crystal & symmetry & system & method & computed smallest direct gap [eV] \\
\hline
Ge2N2O & Cmc21 & +2.25% shear strain between [100] and [010] & r²SCAN & 3.454 \\